In₅BAs₆ (Pm, No. 6)
functional: PET-OMAD-S (machine-learned potential)
bulk modulus B0: 59 GPa

WO₂ (R3m, No. 160)
functional: vdW-DF-cx
bulk modulus B0: 114 GPa

Mg₄SSe₂Te (I4̄2m, No. 121)
functional: AM05
bulk modulus B0: 45 GPa

Hf₄Pd₄TlInSb₂ (I4̄, No. 82)
functional: PET-OMat-S+D3(BJ) (machine-learned potential)
bulk modulus B0: 131 GPa

CsCdInCl₆ (P312, No. 149)
functional: r²SCAN
bulk modulus B0: 17 GPa

NpS (Fm-3m)
functional: DFT-LDA
bulk modulus B0: 119 GPa

Mo₂WCo₃AlGe₂ (Pm, No. 6)
functional: PET-OMat-S (machine-learned potential)
bulk modulus B0: 199 GPa

Cs₄Au₂PBi (Amm2, No. 38)
functional: GGA-PBEsol
bulk modulus B0: 16 GPa

Mg₅Hg₂Se₇ (R3m, No. 160)
functional: PET-OMat-S (machine-learned potential)
bulk modulus B0: 44 GPa

PdIn (Pm-3m)
functional: MACE-MPA-0 (machine-learned potential)
bulk modulus B0: 105 GPa

MgBeZn₂S₄ (I4̄2m, No. 121)
functional: GGA-PBEsol
bulk modulus B0: 77 GPa

Nb₃Mn₅Co₃Ga (P3m1, No. 156)
functional: r²SCAN
bulk modulus B0: 252 GPa

Ca2MgAsN (P4/mmm)
functional: r²SCAN
bulk modulus B0: 74 GPa

NiWSb₂ (P6₃/mmc, No. 194)
functional: r²SCAN
bulk modulus B0: 138 GPa

MnCr3Pt12 (Im-3m)
functional: r²SCAN
bulk modulus B0: 237 GPa

Ba₄SrCdN₂Bi₂ (Cmmm, No. 65)
functional: GGA-PBEsol
bulk modulus B0: 44 GPa